Compound	Symmetry	Case	Functional	DOS within ~0.4 eV of EF [states/eV per atom]
orthorhombic TaW3Mo4	Pmmm, orthorhombic	Re-for-W substitution (site 2 of 2), on 1 of 12 sublattice sites	vdW-DF3-opt1	0.503
trigonal LaPtSn	P31m, trigonal	-	DFT (PBEsol)	0.393